{"formula": "CoAu2CuSn4", "sg": "P3m1", "xc": "r2SCAN", "ΔHf [eV/atom]": 0.0}
{"formula": "Sr2AuAl", "sg": "Amm2", "xc": "r2SCAN", "ΔHf [eV/atom]": -0.5}
{"formula": "CaMoMnP2", "sg": "I-4m2", "xc": "PET-OMat-S (machine-learned potential)", "ΔHf [eV/atom]": -0.7}
{"formula": "ZrPt7", "sg": "Fm-3m", "xc": "r²SCAN+rVV10", "remark": "doubtful: it includes the strain energy of another functional's geometry", "ΔHf [eV/atom]": -0.5}
{"formula": "La3RhCd3Sn2", "sg": "P-62m", "xc": "PBEsol", "ΔHf [eV/atom]": -0.7}
{"formula": "PtLi7", "sg": "Fm-3m", "xc": "SevenNet-l3i5 (machine-learned potential)", "ΔHf [eV/atom]": -0.2}
{"formula": "TiMoRuIr5", "sg": "Pmm2", "xc": "HSE06", "remark": "doubtful: it includes the strain energy of another functional's geometry", "ΔHf [eV/atom]": -0.6}
{"formula": "Ag2MgSnSe2Te2", "sg": "C2", "xc": "PET-OMat-S (machine-learned potential)", "ΔHf [eV/atom]": -0.4}
{"formula": "TiPtNiCd", "sg": "I-4m2", "xc": "LAK", "remark": "doubtful: it includes the strain energy of another functional's geometry", "ΔHf [eV/atom]": -0.4}
{"formula": "Hf2Sn3S2Se8", "sg": "P3m1", "xc": "SevenNet-l3i5+D3(BJ) (machine-learned potential)", "ΔHf [eV/atom]": -0.8}
{"formula": "TaAsS", "sg": "Immm", "xc": "RPA@r²SCAN", "ΔHf [eV/atom]": -0.8}
{"formula": "PbSn2Se3", "sg": "P-3m1", "xc": "PET-OMat-S (machine-learned potential)", "ΔHf [eV/atom]": -0.5}